r2SCAN meta-GGA gives Pd₅La₂Ge₂ (#123) a formation enthalpy of -0.85 eV/atom.
r²SCAN+rVV10 predicts that TiP2Se6 (R3) has a formation enthalpy of -0.51 eV/atom.
r²SCAN+rVV10 predicts that InHg₂CuSe₄ (#82) has a formation enthalpy of -0.39 eV/atom.
r²SCAN+rVV10 gives AuCsSiS₃ (#12) a formation enthalpy of -0.93 eV/atom.